DFT results

(010) Hf$_3$Ti$_2$In surface in Cmmm, #65, 6.6 Å thick film
functional: SOGGA
computed band gap: 0.00 eV